Simulation summary

Formula  Symmetry  Functional  Bulk modulus [GPa]
AuGa2  Fm-3m  r2SCAN+D3(BJ)  90